Simulation summary

When a (10-110)-oriented surface of SnSb2Te4 in R-3m, #166 (Te termination above Sb) is calculated with r2SCAN+rVV10, the surface energy is 0.3 J m⁻².
We ran r2SCAN meta-GGA on a (110)-oriented surface of CdZn7Se8 in F-43m, #216 (Se termination above Zn4Se2, from the bulk band edges) and found that its E_vac − E_VBM is 6.0 eV.
When F replacing O (F_O) in sinoite (Si2N2O) is calculated with r2SCAN meta-GGA, the metastable charge-state transition level (1+/0) referenced to the VBM is 3.77 eV and the metastable acceptor ionization energy (0/1-) is 2.57 eV.
We ran r2SCAN with HSE06 band edges on La replacing Ba (La_Ba) in BaLu2O4 in Pnma, #62 (remark: further charges may be stable) and found that its unpaired electron number in the q = +1 state is 0.00 and its unpaired electron number in the q = 0 state is 1.
When the (111) surface of α-Ca(BH4)2 in Fddd (ending in half a plane of H over H, from the bulk band edges) is calculated with r2SCAN meta-GGA, the electron affinity χ is 2.5 eV.
When the (111) surface of Mn3AlC in Pm-3m (ending in C over Mn3Al) is calculated with r2SCAN meta-GGA, the E_vac − EF is 5.1 eV.
When Cl replacing S (Cl_S) in AuPS4 in P-1, #2 (2i site at (0.33, 0.97, 0.83)) is calculated with r2SCAN+rVV10 with HSE06 band edges, the charge-state transition level (1+/0) referenced to the VBM is 0.58 eV, the donor ionization energy (1+/0) is 1.29 eV, the acceptor ionization energy (0/1-) is 1.44 eV and the charge-state transition level (0/1-) under the CBM is 0.43 eV.
We ran r2SCAN meta-GGA on the (010) surface of Ca2Cu5Al5 in Pmmm (ending in CaCu2Al over 2 Al and, on the other side, ending in 2 Al over CaCu3) and found that its mean surface excess energy per unit area is 1.37 J m⁻² and its average isotropic surface stress (positive = tensile) is 0.5 N/m.
When a (110)-oriented surface of Sr5As4 in Cmce, #64 (half a layer of Sr termination above Sr and As) is calculated with r2SCAN+rVV10, the direction-averaged surface stress (tensile positive) is 0.9 N/m.
We ran HSE06 hybrid DFT on a disordered solid solution of Pb0.25Mn0.75Se in Fm-3m, #225 and found that its theoretical energy band gap is 1.5 eV.
We ran r2SCAN meta-GGA on the (10-11) surface of C40 CrSi2 in P6222 (ending in half a plane of Si over Si) and found that its surface energy is 2.4 J m⁻².
We ran r2SCAN meta-GGA on Mg6CrVO8 in P4/mmm, #123 and found that its theoretical energy band gap is 0.0 eV.
When a missing Pr atom (v_Pr) in Pr4Ga2O9 in P2_1/c, #14 (Wyck. 4e, frac. coords 0.17 0.62 0.57, defect's lowest-energy growth limit) is calculated with r2SCAN with HSE06 band edges (remark: further charges may be stable), the defect formation energy of the -3 charge state for EF at the valence band edge is 10.62 eV.
When the S–vacancy pair moving on the O sublattice in monoclinic ZrO2 (charge state 0) is calculated with r2SCAN meta-GGA (remark: In HSE06, in the smaller cell, the end of a hop relaxed to below the form that HSE06's barrier counts from, so that barrier may be too low by about 0.1 eV), the energy barrier for migration along [0 1 0] is 2.50 eV, the upper-bound estimate of the (1 0 0) in-plane migration energy barrier is 2.56 eV and the upper limit on E_mig for 3D diffusion is 2.88 eV.
We ran r2SCAN+rVV10 on the (111) surface of SrBi3 in Pm-3m (ending in SrBi3 over SrBi3) and found that its direction-averaged surface stress (tensile positive) is 1.1 N/m.
When S replacing O (S_O) in MoO3 in P6_3/m, #176 (lattice site 6h, frac. coords 0.01 0.28 0.25, host decomposition products as atomic reservoirs) is calculated with r2SCAN with HSE06 band edges (remark: further charges may be stable), the formation energy (EF = Eg/2) is 7.29 eV.
When MnPSe3 in C2/m is calculated with HSE06 hybrid DFT, the theoretical single-layer band gap is 2.49 eV.
We ran HSE06 hybrid DFT on Al replacing Mg (Al_Mg) in Mg4TiN4 in P-1, #2 (2i site at (0.25, 0.74, 0.5)) and found that its charge-state transition level (1+/0) referenced to the VBM is 2.74 eV and its donor ionization energy (1+/0) is 0.04 eV.
When a (101)-oriented surface of InAlP2 in I-42d, #122 (half a layer of P termination above In, from the bulk band edges) is calculated with r2SCAN meta-GGA, the E_vac − E_VBM is 5.4 eV.
We ran r2SCAN+rVV10 on a (100)-oriented surface of TlGaI4 in P2_1/c, #14 (2 I termination above Tl) and found that its surface energy is 0.1 J m⁻².
We ran r2SCAN+rVV10 with HSE06 band edges on La replacing Hg (La_Hg) in MgHgCd2Se4 in I-42m, #121 (in the growth limit that most favours this defect) and found that its formation energy (EF = Eg/2) is 1.08 eV.
When a (010)-oriented surface of YMg2Pt in Cmcm, #63 (Y termination above 2 Mg) is calculated with r2SCAN meta-GGA, the outward relaxation of surface Y atoms relative to the slab center is -0.07 Å.
When a dilute Sn solute in Pd3Te2 in Cmcm is calculated with r2SCAN meta-GGA (remark: it replaces Te; with a chemical potential of -0.46 eV for the replaced atom), the solution enthalpy referenced to the pure solute element is -0.90 eV.
When F replacing S (F_S) in AsS in Pbcn, #60 (8d: 0.13, 0.12, 0.45) is calculated with r2SCAN+rVV10 with HSE06 band edges, the charge-state transition level (1+/1-) referenced to the VBM is 0.66 eV and the charge-state transition level (1+/1-) under the CBM is 0.55 eV.